First-principles data

We ran PBEsol ΔSCF on r2SCAN+rVV10 geometries on a surface O atom (bonded to Si, and to Si of the adsorbate; 0.9 Å below the adsorbate-free surface's top heavy atom) beside reacted SiF4 (split into F3Si (on O) and F (on Si)) on amorphous SiO$_{2}$ after drying, with 1.4 free OH/nm² and exposed, strained Si centers (adsorbed at a surface density of 0.69 × 10¹⁴ per cm²) (remark: its lab check passed, but had no case like this; one small patch, and a learned potential made the glass; the surface is metastable, as it has a lower form; other products may be lower) and found that its O 1s binding energy (referenced to the vacuum level of the adsorbate-free surface, calibrated to one measured line) is 538.90 eV and its O 1s chemical shift referenced to the substrate's own O 1s line is 0.72 eV.